Computed values

Hf on In's site near the interface of amorphous HfO2 on amorphous In2O3, 1.2 Å into the amorphous In2O3 from interface 1, at a site bonded to 5 O
functional: DFT-HSE06
remark: one site in one model; shallow levels aren't counted
stable charge state across the a-In2O3 band gap: 1 e